Calculated properties

Calculations on stepped Mo(321) with one Mo atom at a depth of 4.0 Å replaced by Mn with rev-vdW-DF2 yield a height of Mn above the clean surface's top atoms of -4.02 Å, a displacement of Mn from the lattice site of 0.02 Å, a distance from Mn to the nearest Mo of 2.70 Å, a Bader charge of Mn of 0.04 e and a largest displacement of a host atom of 0.06 Å.